Within DFT-PBEsol, trigonal ZrGe₂O₆ (P3̄1m, No. 162) is found to have a bulk modulus of 225 GPa. tetragonal dizirconium silicide (I4/mcm, No. 140) (+0.8% (001) biaxial strain) was studied in DFT-HSE06, where its density of states within about 0.2 eV of the Fermi energy equals 0.382 states/eV per atom, its ΔE vs. the undeformed cell equals 2.034 meV atom⁻¹ and its average in-plane stress (tensile positive) equals 2.022 GPa.